Computed values

- amorphous SiO2 with 4.1 OH per nm², surface O atom (bonded to Si, and to Si of the adsorbate; 0.4 Å below the adsorbate-free surface's top heavy atom) beside the adsorbed product of the step O-H* + SiPh(OMe)3 → O-Si(OMe)3* + C6H6, coverage 0.69 per nm²: r2SCAN on r2SCAN+rVV10 geometries (remark: one small patch, and a learned potential made the glass; the surface is metastable, as it has a lower form; the product may have lower forms) Bader charge of O (ground state) -1.62 e, Bader charge of O (with the core hole, counting its charge) -0.89 e
- bare, unpassivated amorphous Al2O3, O atom (bonded to O and Al of the surface) of adsorbed atomic O, areal coverage of 0.90 per square nanometer: r2SCAN on r2SCAN+rVV10 geometries (remark: one small patch, and a learned potential made the glass; less sure, as electrons probably drifted into a level that the hole pulls down) Bader charge of O (with the core hole, counting its charge) -0.35 e, adsorbate's gain of Bader electrons with the core hole (which overstates the charge transfer) 0.63
- OH-terminated m-HfO2(-111) (terminal OH: 2.3 nm⁻², bridging OH: 2.3 nm⁻²), surface O atom (bonded to 3 Hf, and to Mo of the adsorbate; 1.0 Å below the adsorbate-free surface's top heavy atom) beside the adsorbed product of the step O-H* + MoCl5 → O-MoCl4* + HCl, areal coverage of 0.76 per square nanometer: r2SCAN on r2SCAN+rVV10 geometries (remark: the product may have lower forms) Bader charge of O (ground state) -1.31 e, Bader charge of O (with the core hole, counting its charge) -0.83 e